Simulation summary

## amorphous oxide of In and Zn in the atomic ratio 2:1, O atom (neighbours In at 2.11 Å (which has 6 O), In at 2.11 Å (5 O), In at 2.20 Å (6 O)), undefected host, quenched structure no. 4
r2SCAN ΔSCF results
remark: not checked against measurements; a learned potential made the glass
ΔBE(O 1s) relative to the O mean in the defect-free film: 0.03 eV

## amorphous In-Ga-Zn oxide (In:Ga:Zn = 2:1:3), O atom (neighbours Ga at 1.95 Å (which has 5 O), Zn at 2.11 Å (3 O), In at 2.34 Å (5 O), In at 2.36 Å (6 O), In at 2.46 Å (5 O); 2.1 Å from the defect) at an O vacancy (charge 0; the missing O was bonded to 2 In and 1 Zn; nearest metals Zn at 1.3 Å, In at 2.1 Å, In at 2.2 Å, Ga at 2.9 Å and Ga at 3.0 Å)
r2SCAN ΔSCF results
remark: not checked against measurements; a learned potential made the glass
ΔBE(O 1s) relative to the O mean in the defect-free film: 0.12 eV

## (101)-oriented α-cristobalite SiO<sub>2</sub> with a single-silanol surface concentration of 4.9 × 10¹⁴ cm⁻², O atom (in a molecule with no bond to the surface; bonded to H and Si; accepting 2 H bonds from O, donating an H bond to O) of intact adsorbed SiMe3(OH), surface concentration Γ = 0.61 nm⁻²
HSE06 ΔSCF on r2SCAN+rVV10 geometries results
remark: not checked against measurements
core-level O 1s binding-energy shift (relative to O bonded to H and Si in gaseous SiMe3(OH)): -0.07 eV

## bare Cu(111), O atom (in C4CoO4; bonded to C; O-C 1.16 Å; one of 6 alike) of reacted Co2(CO)8 (split into 2 × C4CoO4 (on Cu)), coverage 1.14 per nm²
r2SCAN ΔSCF on r2SCAN+rVV10 geometries results
remark: not checked against measurements; other products may be lower
ΔE<sub>B</sub>(O 1s) + Φ(adsorbate-free surface), relative to the average over 6 O bonded to C in gaseous Co<sub>2</sub>(CO)<sub>8</sub>: -3.38 eV
initial-state part of the O 1s shift (relative to O bonded to C in gaseous Co2(CO)8, a mean over 6 such atoms, after adding the adsorbate-free surface's work function): -0.67 eV
final-state (screening) part of the O 1s shift (relative to O bonded to C in gaseous Co2(CO)8, a mean over 6 such atoms, after adding the adsorbate-free surface's work function): -2.71 eV

## hydroxylated (0001) surface of hexagonal La<sub>2</sub>O<sub>3</sub> with 10.0 OH groups per nm², O atom (in C4H13N2OZr; bonded to H and Zr; accepting an H bond from O) of the adsorbed product of the step O-Zr(NMe2)3* + H2O → O-Zr(NMe2)2(OH)* + HNMe2 (earlier: Zr(NMe2)4 binds at O-H and loses NMe2 as HNMe2), surface concentration Γ = 0.83 nm⁻²
r2SCAN ΔSCF on r2SCAN+rVV10 geometries results
remark: its lab check passed, but had no case like this; one of several forms of this termination; the surface is metastable, as it has a lower form; the substrate's O line converged slowly; the product may have lower forms; a little less sure, as it converged slowly
O 1s CLS relative to the substrate component: 2.21 eV
core-hole screening contribution to the O 1s BE shift relative to the substrate signal: 1.67 eV

## HfZrO4 [Pc], La on Zr's site next to N on O's site, polar orthorhombic phase, Hf and Zr in alternate (001) planes, charge 0, on the O site with 2 Zr at 2.04 to 2.16 Å and 1 Hf at 2.13 Å, atom: O with 2 Hf at 2.10 to 2.20 Å, 1 Zr at 2.18 Å and 1 La at 2.49 Å, 2.5 Å from the defect
r2SCAN ΔSCF results
remark: such values missed their lab check
ΔE<sub>B</sub>(O 1s) relative to the same site in the perfect lattice: -0.39 eV
ΔE<sub>B</sub>(O 1s) relative to the perfect-crystal O site average: -0.17 eV
O 1s initial-state CLS vs. the equivalent site in defect-free bulk: -0.37 eV
final-state term of the O 1s CLS (referenced to the equivalent site in the defect-free bulk): -0.02 eV

## amorphous oxide of In and Ga in the atomic ratio 1:2, O atom (neighbours Ga at 1.82 Å (which has 4 O), Ga at 1.87 Å (4 O), In at 2.15 Å (5 O); 2.58 Å from the defect) at an O vacancy holding one H (charge +1; as H on metal; the missing O was bonded to 2 In and 2 Ga; nearest metals Ga at 1.9 Å, In at 2.1 Å, In at 2.3 Å, Ga at 2.5 Å and Ga at 3.7 Å)
HSE06 ΔSCF on r2SCAN geometries results
remark: not checked against measurements; a learned potential made the glass; the structure isn't a minimum in HSE06; without the cell's charged background, about 0.2 eV higher per unit of positive charge
ΔBE(O 1s) relative to the O mean in the defect-free film: 0.99 eV

## a-InGaZnO (In:Ga:Zn = 1:3:2), O atom (neighbours Ga at 1.82 Å (which has 4 O), Zn at 1.91 Å (4 O), Zn at 1.94 Å (4 O); 2.64 Å from the defect) at interstitial H (charge -1; as H on metal; nearest metals Zn at 1.6 Å, Ga at 1.9 Å, Ga at 2.7 Å, Zn at 2.7 Å and Zn at 3.6 Å)
r2SCAN ΔSCF results
remark: not checked against measurements; a learned potential made the glass; usually not the lowest form at this charge; without the cell's charged background, about 0.2 eV higher per unit of positive charge
ΔBE(O 1s) relative to the O mean in the defect-free film: -0.79 eV

## hydroxylated monoclinic HfO2(-111), with 2.3 terminal OH and 2.3 bridging OH per nm², O atom (in C8H18HfO2; bonded to C and Hf, and to Hf of the surface) of the adsorbed product of the step O-H* + O-Hf(OtBu)3* → (O)2Hf(OtBu)2* + tBuOH (earlier: Hf(OtBu)4 binds at O-H and loses OtBu as tBuOH), coverage 0.76 per nm²
r2SCAN ΔSCF on r2SCAN+rVV10 geometries results
remark: not checked against measurements; the product may have lower forms
core-level O 1s binding-energy shift (relative to O bonded to C and Hf in gaseous Hf(OtBu)4): -0.28 eV
initial-state part of the O 1s shift (relative to O bonded to C and Hf in gaseous Hf(OtBu)4): 0.78 eV
final-state (screening) part of the O 1s shift (relative to O bonded to C and Hf in gaseous Hf(OtBu)4): -1.06 eV

## amorphous HfO<sub>2</sub> on single-layer WSe<sub>2</sub>, O atom (bonded to 4 Hf at 2.10 to 2.40 Å; 2.5 Å from the defect's centre; 3.1 Å into the amorphous HfO2 from the interface) at an O vacancy (charge 0; 4.2 Å into the amorphous HfO2 from the interface) in a stack
r2SCAN ΔSCF on HSE06+D3(BJ) geometries results
remark: atoms' shifts narrowly missed their lab check; one small model of the interface
ΔBE(O 1s) vs. the interior mean of defect-free amorphous HfO<sub>2</sub>: -0.40 eV

## amorphous ZrO2 on amorphous SiO2, O atom (bonded to 3 Zr at 2.03 to 2.22 Å; 1.6 Å from the defect's centre; 1.9 Å into the amorphous ZrO2 from the interface) at an O vacancy (charge +2; 2.8 Å into the amorphous ZrO2 from the interface) in a stack
HSE06 ΔSCF results
remark: atoms' shifts narrowly missed their lab check; one small model of the interface; includes a wider rearrangement of the stack; atoms move off their sites
XPS binding-energy shift of O 1s from the same atom's defect-free value: 0.40 eV

## amorphous HfO2 on amorphous SiO2, O atom (bonded to 1 Si at 1.64 Å and 2 Hf at 2.30 to 2.31 Å; 3.3 Å from the defect's centre; 0.9 Å into the amorphous HfO2 from the interface) at interstitial H (charge +1; 0.9 Å into the amorphous SiO2 from the interface) in a stack
PBEsol ΔSCF on HSE06 geometries results
remark: atoms' shifts narrowly missed their lab check; one small model of the interface
ΔBE(O 1s) vs. the interior mean of defect-free amorphous HfO<sub>2</sub>: 0.92 eV
O 1s initial-state shift with respect to the average binding energy in the interior of the amorphous HfO<sub>2</sub> without the defect: 0.44 eV
O 1s CLS, screening part (ref. mean line inside defect-free a-HfO<sub>2</sub>): 0.48 eV

## a-InGaZnO (In:Ga:Zn = 1:2:1), O atom (neighbours Zn at 1.95 Å (which has 4 O), Ga at 1.95 Å (5 O), Ga at 2.02 Å (5 O), Zn at 2.03 Å (4 O)), undefected host, quenched structure no. 8
r2SCAN ΔSCF results
remark: not checked against measurements; a learned potential made the glass
ΔBE(O 1s) relative to the O mean in the defect-free film: 0.74 eV

## MgO, pair made of Al on the Mg site and a Mg vacancy defect (Al<sub>Mg</sub>–Vac<sub>Mg</sub>), charge -1, atom: O with 1 Al at 1.90 Å and 4 Mg at 2.00 to 2.20 Å, 1.9 Å from the defect
PBEsol ΔSCF on r2SCAN geometries results
remark: such values missed their lab check
O 1s core-level shift relative to the perfect crystal: -0.55 eV

## amorphous In-Ga-Zn oxide (In:Ga:Zn = 1:4:1), O atom (neighbours Ga at 1.82 Å (which has 4 O), Ga at 1.87 Å (5 O), Ga at 2.03 Å (5 O); 2.81 Å from the defect) at an O vacancy (charge 0; the missing O was bonded to 1 In and 2 Ga; nearest metals Ga at 1.8 Å, In at 1.8 Å, Ga at 2.6 Å, Ga at 3.3 Å and Ga at 3.3 Å)
r2SCAN ΔSCF results
remark: not checked against measurements; a learned potential made the glass
ΔBE(O 1s) relative to the O mean in the defect-free film: -0.27 eV

## a-InGaZnO (In:Ga:Zn = 5:1:3), O atom (of a hydroxyl; neighbours In at 2.19 Å (which has 6 O), In at 2.32 Å (5 O), In at 2.41 Å (6 O); H at 0.985 Å; 0.98 Å from the defect) at two interstitial H from a split H2 (charge 0; as one H on metal and a hydroxyl; the metals nearest to either H are Zn at 1.7 Å, Zn at 2.0 Å, In at 2.5 Å, In at 2.6 Å and In at 2.6 Å)
LAK ΔSCF on r2SCAN geometries results
remark: a learned potential made the glass
ΔBE(O 1s) relative to the O mean in the defect-free film: 1.55 eV

## amorphous oxide of Ga and Zn in the atomic ratio 2:1, O atom (neighbours Ga at 1.77 Å (which has 4 O), Ga at 1.85 Å (3 O), Zn at 2.20 Å (5 O); 3.14 Å from the defect) at an O vacancy (charge 0; the missing O was bonded to 2 Ga and 2 Zn; nearest metals Ga at 1.6 Å, Ga at 1.8 Å, Zn at 2.5 Å, Zn at 2.6 Å and Zn at 2.8 Å)
r2SCAN ΔSCF results
remark: not checked against measurements; a learned potential made the glass
ΔBE(O 1s) relative to the O mean in the defect-free film: -1.00 eV

## a-Al<sub>2</sub>O<sub>3</sub>/a-InGaZnO<sub>4</sub> stack, O atom (bonded to 3 Al at 1.79 to 1.94 Å; 2.8 Å from the defect's centre; 4.5 Å into the amorphous Al2O3 from the interface) at an O vacancy with added N (charge -1; 2.6 Å into the amorphous Al2O3 from the interface) in a stack
PBEsol ΔSCF on HSE06 geometries results
remark: atoms' shifts narrowly missed their lab check; one small model of the interface; includes a wider rearrangement of the stack
ΔBE(O 1s) vs. the interior mean of defect-free amorphous Al<sub>2</sub>O<sub>3</sub>: -0.16 eV
O 1s initial-state shift with respect to the average binding energy in the interior of the amorphous Al<sub>2</sub>O<sub>3</sub> without the defect: 0.01 eV
O 1s CLS, screening part (ref. mean line inside defect-free a-Al<sub>2</sub>O<sub>3</sub>): -0.17 eV

## a-HfO<sub>2</sub>/a-InGaZnO<sub>4</sub> stack, O atom (bonded to 3 Hf at 2.09 to 2.22 Å and 1 Zn at 2.17 Å; 1.5 Å into the amorphous HfO2 from the interface) in a stack
r2SCAN ΔSCF on HSE06 geometries results
remark: atoms' shifts narrowly missed their lab check; one small model of the interface
O 1s core-level shift with respect to the mean binding energy in the a-HfO<sub>2</sub> interior: 0.41 eV

## HfO<sub>2</sub>/SiO<sub>2</sub>/strained-Si<sub>0.75</sub>Ge<sub>0.25</sub>(001) stack (Si in-plane lattice parameter), O atom (bonded to 1 Si at 1.57 Å and 1 Hf at 2.10 Å with an angle of 139°; 2.6 Å from the defect's centre; 1.8 Å into the amorphous SiO2 from the SiO2/HfO2 interface nearest the channel's lower face) at interstitial H (charge -1; 2.0 Å into the amorphous SiO2 from the Si0.75Ge0.25/SiO2 interface at the channel's lower face) in a stack
r2SCAN ΔSCF on HSE06 geometries results
remark: atoms' shifts narrowly missed their lab check; one small model of the interface; the alloy is an ordered stand-in; atoms move off their sites
ΔBE of O 1s (reference: mean line inside the a-SiO<sub>2</sub> on top of the channel, defect absent): -1.89 eV

## a-InGaZnO (In:Ga:Zn = 3:2:1), O atom (neighbours Ga at 1.97 Å (which has 4 O), Zn at 1.99 Å (4 O), In at 2.18 Å (5 O), In at 2.22 Å (6 O); 2.63 Å from the defect) at an O vacancy holding one H (charge +1; as H on metal; the missing O was bonded to 1 In, 1 Ga and 1 Zn; nearest metals Ga at 1.7 Å, In at 2.0 Å, Zn at 3.2 Å, Ga at 3.2 Å and In at 3.7 Å)
r2SCAN ΔSCF results
remark: not checked against measurements; a learned potential made the glass; includes a lasting rearrangement of the glass; without the cell's charged background, about 0.2 eV higher per unit of positive charge
ΔBE(O 1s) relative to the O mean in the defect-free film: 0.40 eV

## rutile GeO<sub>2</sub> [P4<sub>2</sub>/mnm], Au on the Ge site (Au<sub>Ge</sub>), charge +1, atom: O with 2 Ge at 1.88 to 1.93 Å and 1 Au at 1.97 Å, 2.0 Å from the defect
HSE06 ΔSCF on r2SCAN geometries results
remark: such values missed their lab check
O 1s core-level shift relative to the perfect crystal: 0.63 eV

## Si(100)-(2×1) with one NH<sub>2</sub> and one H coadsorbed on each dimer in a non-alternating arrangement along the row, O atom (bonded to 2 Si of the surface; O-surface Si 1.63 to 1.71 Å) of reacted RuO4 (split into ORu (on Si) and 3 × O (on Si)), surface concentration Γ = 0.85 nm⁻²
r2SCAN ΔSCF on r2SCAN+rVV10 geometries results
remark: not checked against measurements; other products may be lower
O 1s XPS chemical shift referenced to the O atom bonded to Ru in the free RuO<sub>4</sub> molecule: -4.33 eV
ΔBE_initial(O 1s) vs. O bonded to Ru in RuO<sub>4</sub>(g): -3.10 eV
final-state effect on the O 1s core-electron binding energy shift from O bonded to Ru in gaseous RuO<sub>4</sub>: -1.23 eV

## HfO<sub>2</sub> film on the Si(001) substrate, O atom (bonded to 3 Hf at 2.04 to 2.07 Å; 2.6 Å from the defect's centre; 3.6 Å into the amorphous HfO2 from the interface) at an O vacancy (charge 0; 5.3 Å into the amorphous HfO2 from the interface) in a stack
HSE06 ΔSCF results
remark: atoms' shifts narrowly missed their lab check; one small model of the interface
ΔBE(O 1s) vs. the interior mean of defect-free amorphous HfO<sub>2</sub>: -0.31 eV

## model 2 of an amorphous SiO<sub>2</sub> film on amorphous InGaZnO<sub>4</sub>, O atom (bonded to 2 Si at 1.61 to 1.62 Å with an angle of 142°; 2.9 Å from the defect's centre; 2.4 Å into the amorphous SiO2 from the interface) at an O vacancy with added Cl (charge +1; 0.4 Å into the amorphous SiO2 from the interface) in a stack
r2SCAN ΔSCF on HSE06 geometries results
remark: atoms' shifts narrowly missed their lab check; one small model of the interface; includes a wider rearrangement of the stack
XPS binding-energy shift of O 1s from the same atom's defect-free value: -0.49 eV

## amorphous oxide of Ga and Zn in the atomic ratio 5:1, O atom (neighbours Ga at 1.80 Å (which has 4 O), Ga at 1.84 Å (3 O); 3.79 Å from the defect) at an O vacancy holding one H (charge -1; as H on metal; the missing O was bonded to 3 Ga; nearest metals Ga at 1.9 Å, Ga at 2.0 Å, Ga at 2.5 Å, Ga at 2.9 Å and Zn at 3.0 Å)
LAK ΔSCF on r2SCAN geometries results
remark: not checked against measurements; a learned potential made the glass; metals trap two of the electrons; includes a lasting rearrangement of the glass; without the cell's charged background, about 0.2 eV higher per unit of positive charge
ΔBE(O 1s) relative to the O mean in the defect-free film: -1.59 eV

## hydroxylated monoclinic ZrO2(-111), with 4.5 bridging OH per nm², O atom (in C9H17N2O3Zr; bonded to H and O; accepting an H bond from O, donating an H bond to O) of the adsorbed product of the step O-Zr(C5H5)(NMe2)2* + O3 → O-Zr(C5H5)(NMe2)(NMeCH2-OOOH)* (earlier: ZrCp(NMe2)3 binds at O-H and loses NMe2 as HNMe2), coverage 0.75 per nm²
HSE06 ΔSCF on r2SCAN+rVV10 geometries results
remark: not checked against measurements; the product may have lower forms; less sure, as electrons probably drifted into a level that the hole pulls down
ΔBE(O 1s) vs. O bonded to O in O<sub>3</sub>(g): -3.24 eV

## non-crystalline InGaZnO<sub>4</sub> formed by cooling at 3 kelvin per picosecond, O atom (neighbours Ga at 1.87 Å (which has 3 O), Ga at 1.89 Å (4 O), Zn at 2.05 Å (4 O); 2.21 Å from the defect) at an O vacancy holding one H (charge -1; as H on metal; the missing O was bonded to 1 In, 1 Ga and 1 Zn; nearest metals Zn at 1.7 Å, In at 2.0 Å, Ga at 2.6 Å, Ga at 3.4 Å and Ga at 3.6 Å)
LAK ΔSCF on r2SCAN geometries results
remark: not checked against measurements; a learned potential made the glass; metals trap two of the electrons, and in HSE06 such forms are almost never as stable as charge +1; without the cell's charged background, about 0.2 eV higher per unit of positive charge
ΔBE(O 1s) relative to the O mean in the defect-free film: -0.32 eV

## a-Al<sub>2</sub>O<sub>3</sub>/a-SiO<sub>2</sub> stack, O atom (bonded to 2 Si at 1.60 to 1.62 Å with an angle of 125°; 4.2 Å from the defect's centre; 2.8 Å into the amorphous SiO2 from the interface) at an O vacancy (charge 0; 2.9 Å into the amorphous SiO2 from the interface) in a stack
HSE06 ΔSCF results
remark: atoms' shifts narrowly missed their lab check; one small model of the interface
XPS binding-energy shift of O 1s from the same atom's defect-free value: 0.02 eV

## amorphous SiO<sub>2</sub> capacitor with TiN(001) electrodes and 1.7 excess O atoms per nm², added O atom (bonded to 1 Si at 1.58 Å and 1 Ti at 1.84 Å with an angle of 134°; 1.8 Å into the amorphous SiO2 from the electrode's outer plane) at interstitial O (1.8 Å into the amorphous SiO2 from the electrode's outer plane) in a stack
PBEsol ΔSCF on r2SCAN geometries results
remark: atoms' shifts narrowly missed their lab check; one small model of the interface; the shift's zero is unsure by a few tenths of an eV
ΔE<sub>B</sub>(O 1s) relative to the mean E<sub>B</sub> 3 to 5.5 Å from the metal in amorphous SiO<sub>2</sub> without the defect: -2.04 eV
initial-state term of ΔE<sub>B</sub>(O 1s) relative to the mean E<sub>B</sub> at 3–5.5 Å from the metal in defect-free amorphous SiO<sub>2</sub>: -0.80 eV
final-state term of ΔE<sub>B</sub>(O 1s) relative to the mean E<sub>B</sub> at 3–5.5 Å from the metal in defect-free amorphous SiO<sub>2</sub>: -1.24 eV

## amorphous Al2O3 between TiN(001) electrodes with 5.2 more O per nm², added O atom (bonded to 1 Al at 1.70 Å and 1 Ti at 1.75 Å with an angle of 119°; 1.7 Å into the amorphous Al2O3 from the electrode's outer plane) at interstitial O (1.7 Å into the amorphous Al2O3 from the electrode's outer plane) in a stack
LAK ΔSCF on r2SCAN geometries results
remark: atoms' shifts narrowly missed their lab check; one small model of the interface; the stack has a lower, rebuilt form; includes a wider rearrangement of the stack; atoms move off their sites; the shift's zero is unsure by a few tenths of an eV
ΔE<sub>B</sub>(O 1s) relative to the mean E<sub>B</sub> 3 to 5.5 Å from the metal in amorphous Al<sub>2</sub>O<sub>3</sub> without the defect: -1.07 eV

## (100)-oriented orthorhombic Hf<sub>0.5</sub>Zr<sub>0.5</sub>O<sub>2</sub> on amorphous SiO<sub>2</sub>, O atom (bonded to 2 Zr at 2.12 to 2.29 Å and 2 Hf at 2.16 to 2.18 Å; 2.5 Å from the defect's centre; 5.2 Å into the orthorhombic Hf0.5Zr0.5O2 from the interface) at an O vacancy (charge 0; 4.5 Å into the orthorhombic Hf0.5Zr0.5O2 from the interface) in a stack
PBEsol ΔSCF on HSE06 geometries results
remark: atoms' shifts narrowly missed their lab check; one small model of the interface; the alloy is an ordered stand-in
O 1s BE shift with respect to the mean line of pristine o-Hf<sub>0.5</sub>Zr<sub>0.5</sub>O<sub>2</sub>: 0.38 eV
ΔE<sub>IS</sub>(O 1s) relative to the mean line in defect-free o-Hf<sub>0.5</sub>Zr<sub>0.5</sub>O<sub>2</sub>: 0.45 eV
final-state part of the O 1s CLS vs. the mean line in the interior of defect-free o-Hf<sub>0.5</sub>Zr<sub>0.5</sub>O<sub>2</sub>: -0.07 eV